First-principles data

Nb₃Mo₃PbGe (R3) was studied in vdW-DF3-opt1, where its N(E) within ~0.2 eV of E_F equals 0.453 states/eV per atom.

Within hybrid DFT (HSE06), Ba₃Cu₂P₄ (C2/m) (constrained to the Ba₃Ag₂P₄ lattice) is found to have a N(E) within ~0.2 eV of E_F of 0.144 states/eV per atom.

Within DFT-PBEsol, Cu₇Au (P6̄m2) is found to have a N(E) within ~0.2 eV of E_F of 0.339 states/eV per atom.

Within DFT (r2SCAN), Cr₅Al₂CN₂ (R3̄m) (constrained to the Ti₅Al₂CN₂ lattice) is found to have a N(E) within ~0.2 eV of E_F of 0.494 states/eV per atom, a spin polarisation of the electronic states near the Fermi level of 32.40 % and a highest spin moment of any atom of 2.756 μB.

Within MS1, Co₇Ge (Pmm2) is found to have a N(E) within ~0.2 eV of E_F of 0.603 states/eV per atom, a spin polarisation of the electronic states near the Fermi level of -41.37 % and a highest spin moment of any atom of 1.832 μB.

Within PBEsol+SOC, LaAu3Al2 (P6/mmm) is found to have a N(E) within ~0.2 eV of E_F of 0.546 states/eV per atom.

Within DFT (r2SCAN), Pt₃AgCu₄ (Pmm2) (uniaxially strained by -2% along [010]) is found to have a N(E) within ~0.2 eV of E_F of 0.448 states/eV per atom, an energy relative to the unstrained structure of 0.994 meV/atom and a uniaxial stress σ (positive in tension) of -1.231 GPa.

Within N12, Hf₃Ti₂In₃ (Immm) (shear strain of +3.6% between the [001] and [100] directions) is found to have a N(E) within ~0.2 eV of E_F of 0.845 states/eV per atom.

Ba₂CdPb₇ (P4̄m2) was studied in rSCAN, where its N(E) within ~0.2 eV of E_F equals 0.466 states/eV per atom.

Within DFT-PBEsol, SrLaPt₂P₂ (P3̄m1) (-2% biaxial strain parallel to (0001)) is found to have a N(E) within ~0.2 eV of E_F of 0.295 states/eV per atom, an energy relative to the unstrained structure of 15.34 meV/atom and an average in-plane stress (tensile positive) of -5.766 GPa.

Rh₇Sn (Fm3̄m) was studied in DFT (LDA), where its N(E) within ~0.2 eV of E_F equals 1.032 states/eV per atom.

Fe2Pt7 (P-31m) (+1.5% uniaxial strain along [0001]) was studied in WC, where its N(E) within ~0.2 eV of E_F equals 0.903 states/eV per atom, its spin polarisation of the electronic states near the Fermi level equals -23.32 % and its highest spin moment of any atom equals 3.192 μB.

Pb₇Bi₂ (P3̄1m) (-2.4% biaxial strain parallel to (0001)) was studied in optB88-vdW (remark: doubtful: the k-mesh, or the interpolation on it, may be too coarse), where its N(E) within ~0.2 eV of E_F equals 0.662 states/eV per atom.

Within MS0, PdNi₂CoIn₂ (Cmmm) (constrained to the PdNi₂AgIn₂ lattice) is found to have a N(E) within ~0.2 eV of E_F of 0.502 states/eV per atom, a spin polarisation of the electronic states near the Fermi level of -13.56 % and a highest spin moment of any atom of 2.491 μB.

Within DFT (r2SCAN), Ba₂AgAu₄Sb₃ (P4̄m2) (uniaxially strained by +1.5% along [110]) is found to have a N(E) within ~0.2 eV of E_F of 0.268 states/eV per atom, an energy relative to the unstrained structure of 0.600 meV/atom and a uniaxial stress σ (positive in tension) of 0.567 GPa.

Within PBEsol+SOC, americium(III) chloride (P6₃/m) (remark: doubtful) is found to have a N(E) within ~0.2 eV of E_F of 1.647 states/eV per atom.

W₂Ru₅Ni (Amm2) was studied in HSEsol, where its N(E) within ~0.2 eV of E_F equals 0.424 states/eV per atom.

Within r2SCAN+rVV10, a sheet of OsReO6 (+0.8% biaxial strain in its plane) is found to have a N(E) within ~0.2 eV of E_F of 0.273 states/eV per atom, a spin polarisation of the electronic states near the Fermi level of 28.38 % and a highest spin moment of any atom of 0.679 μB.

PtNb₂Se₆ (C2/m) (ε_biax = +1.6% in the (010) plane, all other strains zero) was studied in GFN1-xTB (tight binding), where its N(E) within ~0.2 eV of E_F equals 0.415 states/eV per atom.

Within hybrid DFT (HSE06), Sc₂FeAl₄Ga₂ (I4/mmm) is found to have a N(E) within ~0.2 eV of E_F of 0.332 states/eV per atom, a G_VRH of 54.49 GPa, a Young's modulus (Voigt–Reuss–Hill average) of 137.2 GPa, a c11 of 175.2 GPa, a c12 of 58.71 GPa and a c13 of 49.34 GPa.

Within DFT-PBEsol, V2Sn (Cmcm) is found to have a N(E) within ~0.2 eV of E_F of 0.892 states/eV per atom.

Ag5Zn2 (I4/mmm) was studied in r2SCAN+SOC, where its N(E) within ~0.2 eV of E_F equals 0.252 states/eV per atom.

FeRuPt₄Ni₄ (P4mm) was studied in DFT-PBEsol, where its N(E) within ~0.2 eV of E_F equals 1.379 states/eV per atom, its spin polarisation of the electronic states near the Fermi level equals -37.39 % and its highest spin moment of any atom equals 2.802 μB.

Within MS0, rutile nickel dioxide is found to have a N(E) within ~0.2 eV of E_F of 0.444 states/eV per atom and a highest spin moment of any atom of 0.137 μB.